Calculations on TiVC2 (R-3m) with PBEsol yield a formation energy of -0.73 eV per atom.
With r²SCAN, we obtain for Ag3In2K (Cmcm, no. 63) a formation energy of -0.09 eV per atom.
With r2SCAN+rVV10, we obtain for Bi3InSe6 (P2_1/m, no. 11) a formation energy of -0.48 eV per atom.
With r2SCAN+rVV10, we obtain for Cu2Te3 (C2/m) a formation energy of 0.00 eV per atom.